Simulation summary

Compound	Functional	Remark	Calculated band gap (tail states excluded) [eV]
a-GeAsSbSe (atomic ratio Ge:As:Sb:Se = 21:10:18:51)	HSE06	a learned potential made the glass	1.84
a-GaGeSeS (atomic ratio Ga:Ge:Se:S = 13:9:42.9:35.1)	r2SCAN+D3	a learned potential made the glass	1.49
a-GeSe (atomic ratio Ge:Se = 37:63)	r2SCAN+D3	a learned potential made the glass	1.64
amorphous As21Ge7S72	HSE06	a learned potential made the glass	3.02
a-AsSeS (atomic ratio As:Se:S = 27:16.1:56.9)	HSE06	a learned potential made the glass	2.64
a-GeSiTeSe (atomic ratio Ge:Si:Te:Se = 31:20:16.2:32.8)	HSE06	a learned potential made the glass	1.71
a-GeSiTeSe (atomic ratio Ge:Si:Te:Se = 40:7:39.2:13.8)	r2SCAN+D3	a learned potential made the glass	1.13
amorphous As42Ge18Te32.8Se7.2	HSE06	a learned potential made the glass	1.49
amorphous Ge28Sb17Te55	r2SCAN+D3	a learned potential made the glass	0.94
a-AsSe (atomic ratio As:Se = 37:63)	HSE06	a learned potential made the glass	2.18
a-SiAsSe (atomic ratio Si:As:Se = 11.5:47:41.5)	HSE06	a learned potential made the glass	2.19
a-GeAsSe (atomic ratio Ge:As:Se = 37:17:46)	HSE06	a learned potential made the glass	1.82
a-AsTeSe (atomic ratio As:Te:Se = 19:52.6:28.4)	HSE06	a learned potential made the glass	1.47
a-GeSiTeS (atomic ratio Ge:Si:Te:S = 32:11:18.8:38.2)	HSE06	a learned potential made the glass	1.97
amorphous Ge28As6Se66	HSE06	a learned potential made the glass	2.21